{"formula": "c-BAs", "case": "hydrogen interstitial defect, q = -1", "xc": "HSE06", "remark": "from a small supercell, whose images affect the defect strongly", "distance from H to B (the nearest B) [Å]": 1.20, "stretching force constant between H and B (the nearest B) [eV/Å²]": 16.4, "distance from H to B (the 2nd to 4th nearest B) [Å]": 2.19, "stretching force constant between H and B (the 2nd to 4th nearest B) [eV/Å²]": 0.3, "distance from H to As (the 3 nearest As) [Å]": 2.33, "stretching force constant between H and As (the 3 nearest As) [eV/Å²]": 2.0}
{"formula": "amorphous indium gallium zinc oxide with an atomic ratio of In:Ga:Zn = 1:4:1", "case": "O atom (bonded to 3 Ga at 1.87 to 1.93 Å), defect-free, melt-quenched sample 2", "xc": "r2SCAN with semicore states", "remark": "such values missed their lab check; a learned potential made the glass", "quadrupole coupling C_Q of ¹⁷O [MHz]": 5.28}
{"formula": "free-standing brookite TiO2 nanosheet with (001) faces and 6 cation layers", "case": "indexed with a = 9.2 Å, b = 5.4 Å, c = 5.1 Å, coverage of 3 H2O per 50 Å² on each surface", "xc": "r2SCAN+rVV10", "remark": "not checked against measurements; these methods wrongly put other TiO2 phases below rutile", "energy relative to the bulk rutile (P42/mnm) phase and free H2O at 0 K [meV per cation]": 7.4, "energy of the crystal that it was cut from relative to the bulk rutile (P42/mnm) phase [meV per cation]": -15.8}
{"formula": "dissociative electron ionisation of an isolated HfCl molecule into Hf⁺, neutral Cl and 2 outgoing electrons", "xc": "CCSD(T)//ωB97X-D3(BJ)", "remark": "not checked against measurements; includes a large, rough spin-orbit shift; an atom's spin-orbit lowering may be too small", "thermochemical threshold energy at 0 K [eV]": 11.55}
{"formula": "gas-phase reaction RuCp2 + SiH(OSiH3)3 → RuHCp + Si(OSiH3)3(cyclo[CHCHCHCHCH])", "case": "second reactant: a molecular model of a hydride; surface modeled: silica", "xc": "ωB97X-D3(BJ)", "reaction entropy at 298 K and 1 bar [J/(mol K)]": 46.1, "zero-point contribution to the reaction enthalpy [kJ/mol]": -10.4}
{"formula": "a shorted capacitor of wurtzite Al0.67Sc0.33N (0001) between SrO-ended SrNbO3(001) electrodes", "case": "8 cation planes thick, ordered alloy with zigzag chains of the rarer cation, cubic perovskite SrNbO3 strained to fit the film, abrupt single-domain model", "xc": "r2SCAN+rVV10", "remark": "the same calculation in HSE06 missed its lab check; an electrode reconstructed; carriers spilled into the film in r2SCAN+rVV10, so barriers and fields reflect a pinned band edge, not the interface", "electron barrier (interface that the polarization points away from) [eV]": 1.39, "electron barrier (interface that the polarization points toward) [eV]": -0.99, "hole barrier (interface that the polarization points away from) [eV]": 1.02, "hole barrier (interface that the polarization points toward) [eV]": 3.40}
{"formula": "amorphous indium gallium oxide (In:Ga = 1:1 in atomic ratio) with interstitial oxygen", "case": "at a site where it rests at charge 0 as a peroxide ion, with O bonded to Ga at 1.92 Å, In at 2.27 Å, and O bonded to Ga at 1.91 Å, Ga at 2.05 Å, Fermi level at the conduction band minimum, against ½O2", "xc": "HISS", "remark": "a learned potential made the glass; not checked against measurements, and a related check on crystals missed; a single hole may be bound too weakly; one site in one model", "formation energy (charge -1) [eV]": 0.14}
{"formula": "CH3CH2C(O)CHCCHCHCH(ads) → CH3CHC(O)CHCCHCHCH(ads) + H(ads) on the Ru(0001) surface", "xc": "rev-vdW-DF2", "remark": "this method missed its lab check", "activation barrier from the adsorbed reactant [eV]": 0.18}